{"compound": "Al3Cu2", "space_group": "#164", "system": "Si_Al (6-fold site), sublattice concentration 1/18", "method": "hybrid DFT (HSE06)", "N(E) within ~0.4 eV of EF [states/eV per atom]": 0.223}
{"compound": "MoTiSeTe3", "space_group": "#2", "method": "BEEF-vdW", "N(E) within ~0.4 eV of EF [states/eV per atom]": 0.673}
{"compound": "TaFeSr2O6", "space_group": "#225", "system": "neutral Va_O, 30-atom supercell", "method": "DFT (r2SCAN)", "remark": "not the ground state", "mean radial displacement of the defect's first coordination shell (positive outward) [Å]": 0.025, "largest displacement of a host atom [Å]": 0.193}
{"compound": "RbNaCuAs", "space_group": "Ama2", "method": "DFT (LDA)", "orientationally averaged effective hole mass (harmonic average) [m_e]": 0.895}
{"compound": "Zn2ZrSb", "space_group": "#119", "method": "DFT (r2SCAN)", "ΔEf [eV/atom]": -0.3}
{"compound": "Pt8Zr", "space_group": "#139", "method": "vdW-DF3-opt1", "remark": "doubtful: it includes the strain energy of another functional's geometry", "ΔEf [eV/atom]": -0.5}
{"compound": "GaAl3Ag4Te8", "space_group": "#1", "method": "PET-OMat-S (machine-learned potential)", "bulk modulus [GPa]": 33}
{"compound": "Ga4Pd3PtBa2", "space_group": "#21", "system": "Li_Ga (site 2 of 3), sublattice concentration 1/12", "method": "hybrid DFT (HSE06)", "substitution energy E_sub [eV]": 0.3}
{"compound": "ZnSc4MgO8", "space_group": "#160", "system": "In_Zn, sublattice concentration 1/4", "method": "hybrid DFT (HSE06)", "theoretical width of the largest electronic gap close to EF [eV]": 3.911, "theoretical HOMO-LUMO gap [eV]": 0.849, "total spin magnetic moment of the cell [Bohr magnetons]": 1, "maximum local spin moment [Bohr magnetons]": 0.178}
{"compound": "Ti3Se4", "space_group": "#12", "system": "(1 1 0) face, film thickness 16.6 Å", "method": "DFT (PBEsol)", "work function φ [eV]": 4.5}
{"compound": "Bi4RhLa2", "space_group": "#115", "system": "Pb_Bi (site 2 of 3), sublattice concentration 1/16", "method": "hybrid DFT (HSE06)", "N(E) within ~0.4 eV of EF [states/eV per atom]": 0.537}
{"compound": "Al4FeMn", "space_group": "#123", "method": "SevenNet-l3i5 (machine-learned potential)", "ΔEf [eV/atom]": -0.3}
{"compound": "Ir2V5Zr", "space_group": "#115", "method": "DFT (PBEsol)", "mean atomic volume [A^3/atom]": 14}
{"compound": "V2W3N5", "space_group": "P-6m2", "system": "neutral V-on-W antisite (site 2 of 2), 40-atom cell, from the pure elements", "method": "OFR2", "remark": "doubtful: it includes the strain energy of another functional's geometry", "defect formation energy [eV]": -2.6}
{"compound": "K2N2Cl", "space_group": "#12", "system": "(0 1 0) face, film thickness 6.3 Å", "method": "DFT (r2SCAN)", "N(E) within ~0.2 eV of EF [states/eV per atom]": 0.488}
{"compound": "NaO (disodium peroxide)", "space_group": "#187", "method": "WC", "bulk modulus [GPa]": 47}
{"compound": "Sr2CN2F2", "space_group": "#164", "system": "(11-20) face, film thickness 6.0 Å", "method": "optB88-vdW", "EA [eV]": 1.6}
{"compound": "LuRbO2", "space_group": "#194", "system": "(11-20) face, film thickness 8.5 Å", "method": "DFT (r2SCAN)", "surface energy γ [J/m2]": 1.0}
{"compound": "K2SbBr5", "space_group": "#5", "system": "(0 0 1) face, film thickness 15.7 Å", "method": "hybrid DFT (HSE06)", "EA [eV]": 3.9}
{"compound": "WP (tungsten monophosphide)", "space_group": "#187", "method": "hybrid DFT (HSE06)", "N(E) within ~0.4 eV of EF [states/eV per atom]": 0.302}
{"compound": "TiLi2Cs2O4", "space_group": "#2", "system": "neutral Va_O (site 2 of 4), 36-atom supercell", "method": "r2SCAN+D3(BJ)-ATM", "theoretical width of the largest electronic gap close to EF [eV]": 3.200, "theoretical HOMO-LUMO gap [eV]": 1.409}
{"compound": "TaTiSr2O6", "space_group": "#225", "system": "neutral N_i, pure-element reservoirs, 30-atom supercell", "method": "SevenNet-0 (machine-learned potential)", "defect formation energy [eV]": 6.0}
{"compound": "Zr3HfS6Se2", "space_group": "#10", "system": "Ta_Zr (site 3 of 3), sublattice concentration 1/6", "method": "r2SCAN+D3(BJ)", "remark": "doubtful: the moment doesn't fit the electron count, so bands are partly filled on this k-mesh", "theoretical width of the largest electronic gap close to EF [eV]": 0.389, "theoretical HOMO-LUMO gap [eV]": 0.000}
{"compound": "SnRh2Fe", "space_group": "#139", "method": "HSE03", "theoretical Eg [eV]": 0.0}